DFT results

r²SCAN+rVV10 predicts that C₁₂H₈Cl₂FeN₄ (No. 14) has an elastic tensor component C11 of 34.4 GPa, an elastic tensor component C12 of 7.4 GPa, an elastic tensor component C13 of 4.8 GPa, an elastic tensor component C22 of 48.9 GPa, an elastic tensor component C23 of 13.4 GPa and an elastic tensor component C33 of 25.0 GPa.